P63/mmc Ti3Al (10-10) on F-43m AlSb (110)
functional: r2SCAN+rVV10 with HSE06 band edges
remark: this method failed a lab check: a barrier's change between two metals on one substrate
n-type Schottky barrier height: 0.796 eV
p-type Schottky barrier height: 0.758 eV

Pnma SrRuO3 (100) grown on Cmc21 Sr2Nb2O7 (010)
functional: r2SCAN+rVV10
shortest nearest-neighbour distance across the interface: 2.08 Å
interfacial dipole energy: -0.312 eV

Fm-3m RbF (100)/C2/m As2Te3 (001) heterojunction, coincidence cell 2
functional: r2SCAN+rVV10 with HSE06 band edges
valence-band offset (RbF minus As2Te3): -2.64 eV
conduction-band offset (RbF minus As2Te3): 4.44 eV

Fm-3m LiF (100)/I-42d CuBS2 (110) heterojunction
functional: r2SCAN+rVV10 with HSE06 band edges
valence-band offset (LiF minus CuBS2): -3.17 eV
conduction-band offset (LiF minus CuBS2): 5.95 eV

R-3m Ti5Al2C3(0001) on Fm-3m MgO(100)
functional: r2SCAN+rVV10
shortest nearest-neighbour distance across the interface: 2.10 Å
interfacial dipole energy: 3.05 eV

Cmc21 Mg2PN3(100) on R-3 ZnSnF6(11-20)
functional: r2SCAN+rVV10 with HSE06 band edges
valence-band offset (Mg2PN3 minus ZnSnF6): 5.04 eV
conduction-band offset (Mg2PN3 minus ZnSnF6): 3.87 eV

VW3C4 (P63/mmc)
functional: r²SCAN
mass density: 13.47 g/cm3
decomposition energy (negative if stable): 55 meV atom⁻¹
cohesive energy Ec: 7.61 eV/atom
DOS at the Fermi level: 0.25 per eV per atom

I4/mmm TaNi2 (001) grown on Fm-3m MgO (100)
functional: r2SCAN+rVV10
remark: this method failed a lab check: work of separation
W_sep: 0.909 J m⁻²

In0.75Al0.25As/In0.625Al0.375As0.8125Sb0.1875 on In0.875Al0.125As(001)
functional: HSE06 + spin-orbit coupling
conduction-band offset (In0.625Al0.375As0.8125Sb0.1875 minus In0.75Al0.25As): 0.186 eV
valence-band offset (In0.75Al0.25As minus In0.625Al0.375As0.8125Sb0.1875): -0.118 eV
calculated band gap Eg of In0.75Al0.25As: 0.766 eV
calculated band gap Eg of In0.625Al0.375As0.8125Sb0.1875: 0.835 eV

Pm-3m BaSnO3 (110) grown on Cmc21 BaZnF4 (010)
functional: r2SCAN+rVV10
W_sep: 0.962 J m⁻²
shortest nearest-neighbour distance across the interface: 2.55 Å
interfacial dipole energy: 0.637 eV

La2Co3Si5 (Ibam, No. 72)
functional: r²SCAN
average volume per atom: 16 Å³ per atom

P63/mmc Nb4AlC3 (0001) grown on P63mc MgTe (11-20)
functional: r2SCAN+rVV10
remark: this method failed a lab check: work of separation
W_sep: 1.77 J m⁻²

P63mc ZnS (10-10) [4H polytype]/R-3m RbHoSe2 (0001) heterojunction
functional: r2SCAN+rVV10 with HSE06 band edges
remark: 4f levels left out
valence-band offset (ZnS minus RbHoSe2): -3.34 eV
conduction-band offset (ZnS minus RbHoSe2): -2.46 eV

I-42d CdSnAs2 (100)/I-42d AgAlSe2 (101) heterojunction
functional: r2SCAN+rVV10 with HSE06 band edges
valence-band offset (CdSnAs2 minus AgAlSe2): 0.600 eV
conduction-band offset (CdSnAs2 minus AgAlSe2): -1.52 eV

interface of β-Al0.25Ga1.75O3 with β-AlGaO3, (001) orientation, at the in-plane lattice constant of β-AlGaO3
functional: a dielectric-dependent hybrid + spin-orbit coupling
remark: this method failed a lab check: barrier for holes
valence-band offset (β-Al0.25Ga1.75O3 minus β-AlGaO3): 0.110 eV

Fm-3m NaBr (100)/R-3m RbLaO2 (10-14) heterojunction
functional: r2SCAN+rVV10 with HSE06 band edges
valence-band offset (NaBr minus RbLaO2): -1.98 eV
conduction-band offset (NaBr minus RbLaO2): -1.39 eV

P-3m1 MgCl2 (0001) grown on Pnnm RuSb2 (110)
functional: r2SCAN+rVV10
W_sep: 0.208 J m⁻²
shortest nearest-neighbour distance across the interface: 3.57 Å
interfacial dipole energy: -0.145 eV

Fm-3m BaTe (100) grown on R-3m Bi2Se3 (0001)
functional: r2SCAN+rVV10
W_sep: 0.358 J m⁻²
shortest nearest-neighbour distance across the interface: 3.56 Å
interfacial dipole energy: -0.469 eV

P4/nmm LiOH(001) on Fm-3m NaH(100)
functional: r2SCAN+rVV10 with HSE06 band edges
valence-band offset (LiOH minus NaH): -1.86 eV
conduction-band offset (LiOH minus NaH): -0.564 eV

Y3Pt on amorphous HfSiO4
functional: r²SCAN
remark: a learned potential made the glass
work function of the separated electrode: 2.82 eV

AlAs/Al0.1875Ga0.8125As0.5625Sb0.4375 on GaAs(001)
functional: HSE06 + spin-orbit coupling
conduction-band offset (Al0.1875Ga0.8125As0.5625Sb0.4375 minus AlAs): 0.239 eV
valence-band offset (AlAs minus Al0.1875Ga0.8125As0.5625Sb0.4375): -1.12 eV
calculated band gap Eg of AlAs: 1.97 eV
calculated band gap Eg of Al0.1875Ga0.8125As0.5625Sb0.4375: 1.09 eV

BeTiN2 (Pna21, No. 33), partner: Ag(111), face: (1 0 0)
functional: r2SCAN+rVV10
adhesion energy per unit area on Ag(111) calculated with r2SCAN+rVV10: 1.40 J m⁻²

4H-SiC covered by amorphous Mg0.5Si0.5O1.09N0.27
functional: r2SCAN with hybrid band edges
remark: a learned potential made the glass
valence band discontinuity (barrier for holes from 4H-SiC into Mg0.5Si0.5O1.09N0.27): 1.74 eV

Fm-3m KBr(100) on P-3m1 MgBr2(0001)
functional: r2SCAN+rVV10 with HSE06 band edges
valence-band offset (KBr minus MgBr2): 1.43 eV
conduction-band offset (KBr minus MgBr2): 1.49 eV